PBE predicts that GaIn2As3 (Imm2, No. 44) (+4.5% [001]/[100] shear strain) has a lowest optical phonon at the zone centre (negative if imaginary) of 51.60 cm⁻¹. LDA predicts that ordered MoSe0.25Te1.75 (P3m1, No. 156) ((0001) biaxial strain, ε = +1%) has a volume of 24.1 Å³ per atom.